Simulation summary

## initially clean (10-10) surface of GaN after 1.0 N per nm² have each been replaced by 3 F, 0.99 nm² cell
r2SCAN+rVV10 results
pre-modification mean Bader charge of surface Ga that becomes bonded to 1 added F: 1.62 e
Q_Bader (mean, after modification) of surface Ga bonded to 1 added F: 1.78 e
average backbond length to N before the modification for surface Ga bound to 1 of the added F (intact backbonds only): 1.919 Å
dbb(Ga–N), mean over intact back bonds, after modification, surface Ga bonded to 1 added F: 1.934 Å

## Rh(111) surface carrying 12.1 adsorbed bromine atoms per nm², with no termination before adsorption, 0.75 nm² cell
r2SCAN+rVV10 results
remark: a rebuilt layer, which a real surface needn't reach; r2SCAN+rVV10's magnetism here may be an artefact
pre-modification mean Bader charge of surface Rh that becomes bonded to 1 added Br: -0.05 e
Q_Bader (mean, after modification) of surface Rh bonded to 1 added Br: 0.12 e
dbb(Rh–Rh), mean over intact back bonds, before modification, surface Rh bonded to 1 added Br: 2.668 Å
average backbond length to Rh after the modification for surface Rh bound to 1 of the added Br (intact backbonds only): 2.667 Å